HSE06 ΔSCF on r2SCAN geometries run on diamond cubic Si (space group Fd-3m), Ge on Si's site next to interstitial O, charge 0, atom: Si with 1 O at 1.61 Å, 2 Si at 2.32 Å and 1 Ge at 2.37 Å, 1.6 Å from the defect (remark: such values missed their lab check; one k-point can split like atoms by about 0.3 eV; the frozen core may make Si's shifts 10 to 20% too large) finished: Si 2p binding energy shift with respect to the pristine bulk = 0.57 eV
HSE06 ΔSCF run on SiO2 on Si(001) (model 3), Si atom (bonded to 1 O at 1.66 Å and 3 Si at 2.29 to 2.61 Å; 1.4 Å from the defect's centre; 0.9 Å into the Si from the interface) at an O vacancy (charge 0; 0.4 Å into the Si from the interface) in a stack (remark: atoms' shifts narrowly missed their lab check; one small model of the interface; the frozen core made Si's shifts 12% too large in test molecules) finished: Si 2p core-level binding-energy shift ΔEB from the average peak position inside the pristine silicon = 0.87 eV